Simulation summary

PBEsol run on Ru2Ni2VSi3 [P-4m2] (remark: doubtful: the cell and its end members may not have kept one structure) finished: VRu4Si3–VNi4Si3 mixing energy (P4/mmm endmembers as reference) = 59.89 meV per atom